Simulation summary

Li$_{4}$InH$_{4}$ (I4/m, no. 87) / PET-OMat-S (machine-learned potential) / atomic volume: 10.6 Å3/atom